rhombohedral Zr8PoO8Se7 [R3] by r²SCANh -> magnetic moment per atom 0.00 μ_B/atom
(110) monoclinic C6O3N6 surface [P21] by r²SCAN+rVV10 -> γ_surf 0.18 J/m^2